{"compound": "monoclinic HfO2", "system": "Ta–Lu complex (Ta_Hf–Lu_Hf), -1 charge state, S = 1/2, symmetry close to C1", "method": "r²SCAN on HSE06 geometries", "N↑ − N↓ summed over all Hf atoms [electrons]": 0.10, "N↑ − N↓ summed over all Lu atoms [electrons]": 0.00, "N↑ − N↓ summed over all O atoms [electrons]": 0.26, "N↑ − N↓ summed over all Ta atoms [electrons]": 0.64}